Simulation summary

(110) surface of germanium with every outermost atom terminated by a single hydrogen atom, etch step (*Ge)(*GeH)2GeH + HCl(g) → (*Ge)(*GeH)GeHCl + *GeH2 (HCl breaking the Ge-Ge chain bond), periodic slab with a lateral area of 1.36 nm²
functional: transition-state theory on rev-vdW-DF2//r2SCAN+rVV10
remark: r2SCAN+rVV10 missed its lab check on barriers
decadic logarithm of the barrier-crossing frequency per vacant site in s⁻¹ from the gas at 1 Torr and 25 °C: -23.7
decadic logarithm of the barrier-crossing frequency per vacant site in s⁻¹ from the gas at 1 Torr and 250 °C: -12.0
decadic logarithm of the barrier-crossing frequency per vacant site in s⁻¹ from the gas at 1 Torr and 600 °C: -5.7
log₁₀[k(25 °C)/s⁻¹] for reaction from the adsorbed complex: -16.9

bare TiN(100), reaction Si2H6 → SiH3* + SiH3* (dissociative adsorption), 1.16 nm² cell
functional: rev-vdW-DF2//r2SCAN+rVV10
remark: r2SCAN+rVV10 missed its lab check on barriers
forward reaction barrier from the adsorbed state: 0.29 eV
ETS − E(separated reactants): -0.48 eV
energy barrier of the reverse step: 0.28 eV
effective energy barrier (largest climb from any state to any later state on the path): 0.29 eV

bare Si0.75Ge0.25(001)-2×1 surface, epitaxially strained to silicon (−1.0%), reaction BH3(g) → BH2* + H* (dissociative adsorption) at the two atoms of one dimer (bare Ge and bare Ge), 2.36 nm² slab cell
functional: RPBE//r2SCAN+rVV10
remark: not checked against measurements; one random arrangement of the alloy
adsorption energy before reaction, E(adsorbed) − E(separated): -0.93 eV
overall reaction energy, from the separated reactants to the product: -0.84 eV

isolated system of one neutral vanadium atom and one neutral iridium atom, lowest state found, positive when the dipole vector (− to +) points toward Ir
functional: scalar-relativistic r2SCAN
dipole moment at a separation of 0.3 Å: -0.01 D
dipole moment at a separation of 0.35 Å: 0.56 D
dipole moment at a separation of 0.4 Å: -1.57 D
dipole moment at a separation of 0.45 Å: 1.47 D
dipole moment at a separation of 0.5 Å: -1.36 D
dipole moment at a separation of 0.6 Å: -0.82 D

amorphous indium gallium zinc oxide with an atomic ratio of In:Ga:Zn = 2:3:1, O atom (bonded to 2 In and 1 Ga; 2.24 Å from the defect) at an O vacancy holding two H (charge 0; as two H on metals; the missing O was bonded to 2 In, 1 Ga and 1 Zn; nearest metals In at 1.8 Å, Ga at 2.1 Å, Zn at 2.4 Å, In at 2.4 Å and In at 3.4 Å)
functional: r²SCAN
remark: such values missed their lab check; a learned potential made the glass
NQCC C_Q for ¹⁷O: 5.03 MHz
asymmetry parameter η of the electric field gradient tensor: 0.54

Si(100)-(2×1) with H-Si-Si-H surface dimers (one H per dimer atom), dichlorobis(cyclopentadienyl)hafnium adsorbed, lateral cell area: 1.18 nm²
functional: r2SCAN+rVV10
difference in cell dipole moment, after minus before adsorption (positive if its positive end points outward): 0.22 e Å
adsorption-energy ZPE correction: 0.01 eV
entropy change upon adsorption within the harmonic approximation, T = 250 °C, p = 1 bar: -185 J/(mol K)

amorphous indium gallium zinc oxide with an atomic ratio of In:Ga:Zn = 3:1:1, In atom (bonded to 6 O at 2.12 to 2.32 Å), defect-free quenched configuration #2
functional: LAK on r2SCAN geometries
remark: such values missed their lab check, which had only other elements; a learned potential made the glass
C_Q (e²qQ/h) of ¹¹⁵In: -197 MHz

beta-trisilicon tetranitride, C incorporated on the Si sublattice next to the H interstitial, charge -3, C1 symmetry, atom: the defect's C, with 1 H, 2 N and 1 Si as neighbours
functional: r²SCAN
remark: further local modes may be missing
on-site force constant along the stiffest axis (all other atoms fixed): 54.9 eV/Å²
intermediate principal value of the onsite force-constant tensor Φii (all other atoms clamped): 30.2 eV/Å²
smallest eigenvalue of the on-site force-constant matrix with all other atoms held fixed: 21.9 eV/Å²

gaseous SiFClI, name: chlorofluoroiodosilyl radical
functional: binary-encounter-Bethe (BEB) theory on Hartree-Fock orbitals with an ωB97M-V threshold
remark: not checked against measurements
total ionisation cross section σ_ion for 70 eV electrons: 11.3 Å²
total ionisation cross section σ_ion for 100 eV electrons: 10.8 Å²
total ionisation cross section σ_ion for 200 eV electrons: 8.29 Å²
total ionisation cross section σ_ion for 500 eV electrons: 4.78 Å²
total ionisation cross section σ_ion for 1000 eV electrons: 2.88 Å²

amorphous In-Zn oxide (In:Zn = 1:1), O atom (bonded to 2 In and 2 Zn at 2.03 to 2.34 Å), defect-free, quenched sample 2
functional: r²SCAN
remark: such values missed their lab check; a learned potential made the glass
NQCC C_Q for ¹⁷O: 4.24 MHz
asymmetry parameter η of the electric field gradient tensor: 0.46

amorphous indium gallium zinc oxide with an atomic ratio of In:Ga:Zn = 3:2:1, In atom (neighbours O at 2.15, 2.18, 2.24, 2.24, 2.24 and 2.27 Å; nearest metal Ga at 3.16 Å; 5.03 Å from the defect) at an O vacancy holding one H (charge 0; as H on metal; the missing O was bonded to 1 In, 2 Ga and 1 Zn; nearest metals In at 1.8 Å, Ga at 2.0 Å, Zn at 2.2 Å, Ga at 2.5 Å and Ga at 3.5 Å)
functional: r²SCAN
remark: not checked against measurements; a learned potential made the glass; it may ionize in a larger cell; this method's Ga and In couplings were 30 to 70% too small in two measured radicals; the isotropic part lacks core polarization; this form is never the stable one in HSE06
isotropic hyperfine parameter a for In-115: 84.8 MHz
smallest-magnitude principal value of the ¹¹⁵In hyperfine tensor: 82.5 MHz
¹¹⁵In A-tensor principal value (middle by absolute value): 82.8 MHz
¹¹⁵In A-tensor principal value (largest by absolute value): 89.1 MHz

perovskite SmAlO3, stress-free, space group Pnma, pseudocubic axes a ≤ b ≤ c
functional: GGA-PBEsol
remark: the same calculation in PBEsol on the r2SCAN+rVV10 structure missed its lab check
optical dielectric constant along the a axis: 4.32
bb component of the electronic dielectric tensor: 4.46
optical-frequency dielectric constant for E ∥ c: 4.46

bare Pt(111) slab, one impact of a neutral 4 eV Xe atom, polar angle of incidence 45°, impact parameters of 1.37 Å and 0.74 Å with respect to two first-layer Pt atoms, surface temperature 0 K, evaluated when the force on the projectile peaks
functional: r2SCAN+rVV10 on r2SCAN geometries
remark: not checked against measurements; one trajectory, not a mean
E_pot − E_pot(slab at rest, projectile at ∞): 1.32 eV

monoclinic gallia, Li incorporated on the Ga sublattice next to N incorporated on the O sublattice, ground-state configuration in each charge state
functional: r²SCAN
remark: not checked against measurements
trace of the relaxation volume tensor for q = +3, EF at the VBM: 7.7 Å3
trace of the relaxation volume tensor for q = +3, EF at the CBM: 29.3 Å3
∂E^f/∂ε_biax, (001) plane, tensile ε > 0, q = +3, EF = VBM: -152 meV/%
dE_f/dε (uniaxial stress ∥ [100], tensile ε > 0, q = +3, EF = E_VBM): -45 meV/%

amorphous SiO2 with 4.1 OH/nm², reaction O-H* + HfCp(NMe2)3 → O-Hf(C5H5)(NMe2)2* + HNMe2 (HfCp(NMe2)3 = (cyclopentadienyl)tris(dimethylamido)hafnium) at a full inhibitor layer of 1,2,4-triazole (bound by triazole + OH* → C2H2N3* + H2O; 3.4 per nm²), lateral cell area: 1.45 nm²
functional: r2SCAN+rVV10
remark: not checked against measurements; one patch of a glass that a learned potential made; the slab has a lower form
reaction energy from the separated reactants to the separated products: -0.09 eV

TS1 (GaCl2(H2O)-AsH2 + HBr, Ga–As cleavage, GaAs cluster model, aq.), 3 further explicit waters, etchant at 1 mol/L, its parts already together, a path on which the metal first binds the new group; at this point: H transfer
functional: ωB97M-V/SMD//B3LYP-D4
WBI(Ga–As_leaving): 0.84
charge of the central Ga in Knizia's intrinsic atomic orbital scheme: 0.83 e
IAO-derived partial atomic charge on the As being displaced: 0.16 e

InGaZnO4 in a low-density amorphous state at 4.75 g/cm³, O atom (bonded to 2 Ga and 1 Zn; 2.74 Å from the defect) at an O vacancy holding one H (charge +1; as H on metal; the missing O was bonded to 2 In and 1 Ga; nearest metals Ga at 1.9 Å, In at 2.1 Å, In at 2.5 Å, Ga at 3.3 Å and In at 3.7 Å)
functional: LAK on r2SCAN geometries
remark: such values missed their lab check; a learned potential made the glass
NQCC C_Q for ¹⁷O: 5.01 MHz

H2S on (1×1)-H/Ru(0001), H at fcc sites, undissociated, 0.99 molecules/nm²
functional: rev-vdW-DF2
remark: not checked against measurements
adsorption energy, defined as E(adsorbate/surface) − E(surface) − E(free adsorbate): -0.18 eV

O vacancy with added NH near the interface of amorphous Al2O3 on amorphous InGaZnO4, 2.4 angstroms inside the InGaZnO4 (amorphous) from interface 1
functional: HISS
remark: one site in one model; the same calculation in HSE06 missed its lab check
+2/0 CTL referenced to the VBM of amorphous InGaZnO4: 1.58 eV

tBuCOOH adsorbed on hydroxylated α-Al2O3(0001), with 15.3 bridging OH per nm², undissociated, 0.73 molecules/nm²
functional: r2SCAN+rVV10
deformation energy of the substrate: 0.12 eV
distortion energy of the adsorbate, E_dist,ads: 0.21 eV
adsorbate-slab interaction energy, excluding deformation energies: -1.44 eV
E_ads,nl (nonlocal dispersion part of the adsorption energy): -0.31 eV

reaction W(CH3)6(g) + 8/3 Si3H8(g) → WSi2(s) + 6 SiH3CH3(g) + 5/3 H2(g), per W(CH3)6 consumed
functional: r2SCAN+rVV10//rev-vdW-DF2
remark: this method missed its lab check, putting depositions too far uphill
electronic reaction energy ΔEr: -7.80 eV
Gibbs free energy of reaction at 200 °C and 1 bar partial pressure of each gas: -9.93 eV
Gibbs free energy of reaction at 300 °C and 1 bar partial pressure of each gas: -10.36 eV
Gibbs free energy of reaction at 400 °C and 1 bar partial pressure of each gas: -10.77 eV

N on O's site in amorphous In-Ga-Zn oxide (In:Ga:Zn = 2:1:2), at an O site originally bonded to Ga at 1.94 Å, Zn at 1.98 Å, Zn at 1.99 Å, In at 2.22 Å
functional: DD-PBE0
remark: a learned potential made the glass; not checked against measurements, and a related check on crystals missed; one site in one model; includes a lasting rearrangement of the glass
(+/-) thermodynamic transition level below the conduction band edge: 1.07 eV
(+/-) thermodynamic transition level above the valence band edge: 2.17 eV

ruthenium monoaluminide (No. 221), free-standing 0.82 nm diameter [100] nanowire, wire stoichiometry Al6Ru6, 12 atoms in the 1D unit cell
functional: r²SCAN
remark: magnetic here, unlike the bulk, perhaps spuriously; functionals differ widely on its moments
density of states at the Fermi level: 0.483 states/(eV atom)

second transition state in the aqueous cleavage of the Sn-O bond of Sn(CH3)(OH)2-OSn(OH)2CH3 (a cluster model of a tin-oxo resist) by F⁻, 3 further explicit waters, etchant at 1 mol/L, a path on which the metal first binds the new group; at this point: Sn-O breaks
functional: ωB97M-V/SMD//B3LYP-D4
WBI(Sn–O_leaving): 0.06
charge of the central Sn in Knizia's intrinsic atomic orbital scheme: 1.85 e
IAO-derived partial atomic charge on the O being displaced: -0.94 e

gaseous CuCp(NCMe), name: (acetonitrile)(cyclopentadienyl)copper
functional: PBE0-D3(BJ)//ωB97X-D3(BJ)
remark: not checked against measurements
IE_v: 6.71 eV
adiabatic ionisation energy: 6.59 eV
adiabatic EA with rearrangement of the anion: 0.15 eV
vertical detachment energy of the isomerized anion: 1.32 eV

Al replacing Si at the coincidence-lattice interface between Ti(0001) and Si-terminated CoSi2(111), most stable site, one solute atom per 0.86 nm², matched at 7:12 surface cells, rotated by 10.9°, Ti strained by -2.2% and -2.2%
functional: r²SCAN
remark: an idealized interface, with no sites tried inside the Ti; the partner has distorted; the host has moments that may be an artifact; the interface was relaxed in a higher electronic state
shortest Al-Co distance from the solute: 2.34 Å
shortest Al-Si distance from the solute: 2.54 Å
Bader charge of the Al solute: 2.23 e
V_Vor(Al solute): 13.7 Å3

N in place of one Ta atom 0.6 Å below the N-terminated ε-TaN(10-11) surface, N relaxes off the site
functional: BEEF-vdW on rescaled rev-vdW-DF2 geometries
remark: the same calculation in rev-vdW-DF2 missed its lab check on pure metals; metastable, as the impurity lies over 1 eV lower away from the site
substitution energy of N for Ta (N referenced to gas-phase NH3 minus 3/2 H2, Ta to solid Ta): 2.62 eV

dissociation of SiH2F* into SiH2* and F* on Si-terminated hexagonal MoSi2(10-11)
functional: r2SCAN+rVV10//rev-vdW-DF2
remark: not checked against measurements; the surface itself rearranges; a pose with a barely broken bond is lower
reaction energy at infinite separation of the adsorbed species: -0.20 eV

amorphous indium gallium oxide with an atomic In:Ga ratio of 3:1, H atom (neighbours Ga at 1.60 Å (which has 3 O), In at 2.05 Å (5 O); nearest O at 2.74 and 2.77 Å) at an O vacancy holding two H (charge +2; as one H on metal and a hydroxyl; the missing O was bonded to 2 In and 2 Ga; nearest metals Ga at 2.0 Å, In at 2.2 Å, Ga at 2.2 Å, In at 2.7 Å and Ga at 3.4 Å)
functional: LAK on r2SCAN geometries
remark: such values missed their lab check, which had only other elements; a learned potential made the glass
C_Q(²H): 0.086 MHz
asymmetry parameter η of the electric field gradient tensor: 0.17

gaseous ZnCl(Me-amd), name: chloro(N,N'-dimethylacetamidinato)zinc
functional: ωB97X-D3(BJ)
zero-point energy correction: 3.623 eV

elementary step Rh(cyclo[CH2CHCHCHCHCH])(ads) → Rh(ads) + cyclo[CH2CHCHCHCHCH](ads) on the Rh(211) surface
functional: rev-vdW-DF2
remark: this method missed its lab check
activation barrier relative to the adsorbed reactant: 0.62 eV

zinc-blende gallium(III) arsenide (No. 216), Pt incorporated on the Ga sublattice, q = -1, n_def = 1 × 10²⁰ cm⁻³, no scattering by free carriers
functional: HSE06 (partly with r2SCAN force constants) + T-matrix and Boltzmann transport
remark: the same calculation in r2SCAN missed its lab check on dopants that give free carriers; the defect's scattering is probably a little low; rough, as its electronic state depends on the k-points; the force constants are rough
LTC at 300 K with the defect modelled solely by changes in interatomic force constants: 24.0 W/m-K